Simulation summary

lone Mo ad-atom on Ir(110) by r2SCAN+rVV10 (remark: this method missed its lab check on metal adatoms; the program warned about an electronic state; the slab's magnetism may be an artefact) -> adsorption energy from the free atom (negative if bound) -5.900 eV
regular Al–O bond near the interface between amorphous Al2O3 and amorphous ZrO2 on top of it, 1.0 Å into the amorphous Al2O3 from interface 1, total charge 0, reaction: Al-O + H2 → Al-H + H-O by HISS (remark: one path at one site in one model; not checked against measurements) -> energy of the initial state relative to the neutral site alone and H2 in the gas 1.90 eV, energy of the transition state relative to the neutral site alone and H2 in the gas 2.13 eV, energy of the final state relative to the neutral site alone and H2 in the gas 1.78 eV
an isolated pair of neutral Ne and I atoms, lowest electronic state found by scalar-relativistic r2SCAN -> highest occupied orbital energy (0.2 Å apart) -2.69 eV, highest occupied orbital energy (0.25 Å apart) -3.10 eV, highest occupied orbital energy (0.3 Å apart) -3.95 eV, highest occupied orbital energy (0.35 Å apart) -1.46 eV, highest occupied orbital energy (0.4 Å apart) -1.70 eV, highest occupied orbital energy (0.45 Å apart) -1.88 eV
SiH2Cl2 on clean Si0.5Ge0.5(100)-p(2×2) with buckled dimers, coverage 0.82 per nm², intact by r2SCAN+rVV10 (remark: one random arrangement of the alloy; at best metastable, as a reacted form is lower in r2SCAN+rVV10) -> shortest nonbonded distance from adsorbate Cl to surface Si 2.88 Å, largest change in Si-Cl bond length on adsorption 0.036 Å, largest change in Si-H bond length on adsorption -0.004 Å
hydrogenated amorphous silicon nitride (SiN:H) with 20% H (modelled as Si44N62H26), reaction Si-N + H2O → Si-OH + H-N of one molecule with one Si-N bond, lowest found in a search over such bonds by r2SCAN on r2SCAN+rVV10 geometries (remark: barely checked against measurements; the glass is a bond-switching model; probably about 0.2 eV too low, to judge by coupled cluster on molecules; includes a lasting rearrangement of the glass) -> transition-state energy (relative to the free gas and the empty glass) 0.14 eV
substitutional defect Ge_S in an unsupported 1T-HfS2 sheet one monolayer thick by rev-vdW-DF2 (remark: depends on the cell's size; such values missed their lab check) -> transition level above valence band (+1/0) 1.28 eV, transition level below conduction band (+1/0) -0.05 eV, transition level relative to the vacuum level (+1/0) -5.24 eV
the gas-phase reaction ZrCl2(OH)2 → ZrCl(OH)2 + Cl by PBE0-D3(BJ) -> Zr-Cl distance to the leaving ligand in the reactant 2.359 Å, total Wiberg-Mayer bond order to the leaving ligand 0.94, relaxed force constant of the bond that breaks 220 N/m, Bader charge on the leaving ligand in the reactant -0.66 e, electronic dissociation energy to unrelaxed fragments 518 kJ/mol
InAl7N8 [Cm, monoclinic], As_In center, an ordered alloy by r2SCAN meta-GGA -> Bader charge of the As atom (defect charge +2) 2.23 e, Bader charge of the As atom (defect charge 0) 1.29 e
Zn(C2H5)F(a) → ZnF(a) + C2H5(a) on the ruthenium (0001) surface by harmonic transition-state theory on r2SCAN+rVV10//rev-vdW-DF2 (remark: the same calculation in rev-vdW-DF2 missed its lab check on barriers; the saddle is mainly another motion than the bond's breaking) -> log10 of the forward rate constant in s⁻¹ (200 °C) 11.1, log10 of the forward rate constant in s⁻¹ (300 °C) 11.3, log10 of the forward rate constant in s⁻¹ (400 °C) 11.5, log10 of the backward rate constant in s⁻¹ (300 °C, per site at unit coverages) 6.2, log10 of the reaction probability per collision from the gas (300 °C) 0.0
gas-phase dissociative ionization e⁻ + GeMe3(tBu) → GeMe2(tBu)⁺ + CH3 + 2 e⁻ by PBE0-D3(BJ)//ωB97X-D3(BJ) (remark: not checked against measurements) -> thermochemical threshold energy at 0 K 9.43 eV
hexafluoroacetylacetone (enol) adsorbed on α-quartz SiO2(0001) with 9.7 geminal silanols per nm², coverage 0.70 per nm², intact by HSE06-D3//r2SCAN+rVV10 (remark: the same calculation in r2SCAN+rVV10 missed its lab check) -> adsorption energy (negative if bound) -0.50 eV
Sb-substituted m-phase Hf0.5Zr0.5O2 (P21/c) with a Sb cation fraction of 6.25% and a compensating O-vacancy fraction of 1.56%, stress-free, one quasi-random Hf15Zr15Sb2O63 cell by r2SCAN meta-GGA -> mean static permittivity (at fixed strain) 19.9, lowest principal static permittivity (at fixed strain) 17.0, middle principal static permittivity (at fixed strain) 20.8, highest principal static permittivity (at fixed strain) 22.0
Si-I, Sc_Si center, net spin 0 μB at charge +1 and 1 μB at charge 0, in a metastable form at charge 0 by DD-r2SCAN (remark: it has rearranged away from the named sites; such values missed their lab check) -> vertical emission energy if radiative (electron capture at charge +1) 0.71 eV, vertical photoionization energy (electron release from charge 0) 0.85 eV, vertical emission energy if radiative (hole capture at charge 0) 0.29 eV, vertical photoionization energy (hole release from charge +1) 0.44 eV
polar o-phase of ZrO2 (Pca2_1) with Sn substituting 6.25% of the cations and 1.56% of the O sites left vacant without charge compensation, stress-free, one quasi-random Zr30Sn2O63 cell, uniform polarization reversal with oxygen crossing the cation planes, through Pbcm by r2SCAN meta-GGA (remark: not checked against measurements) -> switching barrier 134.6 meV per formula unit, energy of the reversed state relative to the start, with the dopants left in place 0.2 meV per formula unit, spontaneous polarization (half the charge switched along c) 69.1 μC/cm²
N interstitial in an electrode/dielectric/electrode stack of amorphous Al2O3 between TiN(001), 1.7 Å from the electrode's outer plane at interface 1, 8.6×10¹³ per cm² by HSE06 hybrid DFT (remark: one site in one model) -> number of Bader electrons that the electrode gains from the defect -1.63, Bader charge of the N atom -1.87 e
low-density amorphous InGaZnO4 (5.24 g/cm³), Ga atom (neighbours O at 1.80, 1.83, 1.85 and 1.86 Å; nearest metal In at 2.98 Å; 4.4 Å from the defect) at an O vacancy (charge +1; the missing O was bonded to 2 Ga and 1 Zn; nearest metals Ga at 1.8 Å, Zn at 2.1 Å, Ga at 2.7 Å, Zn at 3.1 Å and Zn at 3.6 Å) by LAK on r2SCAN geometries (remark: a learned potential made the glass; this form is never the stable one in HSE06) -> net s spin on the atom (in its PAW sphere) 0.003 electrons, net p spin on the atom (in its PAW sphere) 0.003 electrons, net d spin on the atom (in its PAW sphere) 0.001 electrons
CH3C(N)NC(CH2)O adsorbed on the Cu(111) surface by optB88-vdW//rev-vdW-DF2 (remark: the same calculation in rev-vdW-DF2 missed its lab check) -> formation energy (against CH4(g), H2O(g), NH3(g) and H2(g)) 5.79 eV
amorphous In-Ga-Zn oxide (In:Ga:Zn = 3:2:1), O atom (neighbours Zn at 1.98 Å (which has 4 O), In at 2.11 Å (6 O), In at 2.11 Å (6 O), In at 2.54 Å (7 O); 2.55 Å from the defect) at interstitial H (charge 0; as H on metal; nearest metals Zn at 1.7 Å, Zn at 2.3 Å, Ga at 2.9 Å, Ga at 3.2 Å and Ga at 3.3 Å) by r2SCAN meta-GGA (remark: a learned potential made the glass; the structure isn't a minimum in HSE06; this form is never the stable one in HSE06) -> isotropic ¹⁷O hyperfine coupling -53.0 MHz, principal ¹⁷O hyperfine value (smallest in size) -34.8 MHz, principal ¹⁷O hyperfine value (middle in size) -35.0 MHz, principal ¹⁷O hyperfine value (largest in size) -89.3 MHz
wurtzite AlN [P63mc, hexagonal], Gd_Al center, in the growth that favours it most, with chemical potentials relative to the elements of -2.62 eV for Gd and -2.23 eV for Al by r2SCAN with HSE06 band edges (remark: not converged with the cell's size; the guest's 4f shell is frozen; not checked against measurements) -> formation energy with Fermi level at valence band top (charge 0) 2.33 eV, formation energy with Fermi level at valence band top (charge -1) 8.30 eV, formation energy with Fermi level in mid gap 2.33 eV
isolated neutral Sc–Tl atom pair, lowest electronic state found, relative to the separate atoms by scalar-relativistic LDA (remark: not checked against measurements) -> interaction energy (0.7 Å apart) 739.6 eV, interaction energy (0.8 Å apart) 442.4 eV, interaction energy (0.9 Å apart) 276.1 eV
baddeleyite (ZrO2), C_O–H_i, charge +3, at a 3-fold site of O, C1 symmetry, local vibrational mode: the 3rd highest of 5, a bend or wag of H across its bond to C by HSE06 at r2SCAN's lattice -> harmonic wavenumber 1174 cm-1
ZrCu2P2 [P-3m1, trigonal], r2SCAN structure by DFT (PBEsol) -> ballistic conductance per area (across the (0001) plane) 0.254 ×10¹⁵ S/m², ballistic conductance per area (across the (10-10) plane) 0.189 ×10¹⁵ S/m², ballistic conductance per area (across the (11-20) plane) 0.186 ×10¹⁵ S/m², ballistic conductance per area (across the (10-11) plane) 0.202 ×10¹⁵ S/m²
gaseous RhCp(C2H4)(CO), name: carbonyl(cyclopentadienyl)(ethylene)rhodium by B2GP-PLYP-D3(BJ)//ωB97X-D3(BJ) (remark: not checked against measurements) -> vertical ionization energy 7.54 eV, adiabatic ionization energy 7.28 eV, adiabatic electron affinity 0.13 eV, anion vertical detachment energy 0.86 eV
H at the coincidence interface of Ru(0001) with two sheets of graphene, one solute atom per 0.82 nm², matched at 13:16 surface cells, rotated by 13.9°, graphene strained by -1% and -1% by rev-vdW-DF2 (remark: not checked against measurements; an idealized interface, with no sites tried inside the graphene) -> segregation energy from an interstitial site in bulk Ru (negative if bound) (most stable site) -0.50 eV